Calculated properties

C6H9N3O2 (P21) by r2SCAN+rVV10 => electron effective mass m* 4.10 m0